Formula	System	Theory	Remark	Result
an O vacancy with added 2 H near the interface of amorphous Al2O3 on amorphous InGa3Zn2O8	1.2 Å into the amorphous Al2O3 from interface 1	HSE06	one site in one model; one charge is only metastable; includes a wider rearrangement of the stack; this method missed its lab check	E_t − E_v (+2/+1), a-InGa₃Zn₂O₈ 4.63 eV
an O vacancy with added N near the interface of amorphous HfO2 on amorphous InGa3Zn2O8	2.5 Å into the amorphous InGa3Zn2O8 from interface 1	HISS	one site in one model; includes a wider rearrangement of the stack; the same calculation in HSE06 missed its lab check	E_t − E_v (+1/0), a-InGa₃Zn₂O₈ 2.67 eV